DFT results

With r2SCAN+rVV10, we obtain for the reaction PH2* → PH* + H* (decomposition of an adsorbed fragment; the group's H moves to a surface As atom that is three or more bonds from its site, and its P atom bonds to a surface Ga atom that is two bonds from its site) at two bonded surface atoms (Ga-PH2 and As-H) on otherwise clean GaAs(110) (1.35 nm² cell) a length of the new H-As bond in the product of 1.51 Å and a length of the new P-Ga bond in the product of 2.43 Å.